DFT results

Crystal  Symmetry  Case  Method  Result
C38-type MnAlGe  -  Ga_Ge, sublattice concentration 1/8  PET-OMat-S (machine-learned potential)  substitution energy E_sub 0.1 eV
rhombohedral BaBiO3  R-3  Mg_Bi (site 1 of 2), 25% Mg doping  DFT-HSE06  computed largest spacing between adjacent energy levels near the Fermi level 0.763 eV; computed highest occupied to lowest unoccupied eigenvalue gap 0.000 eV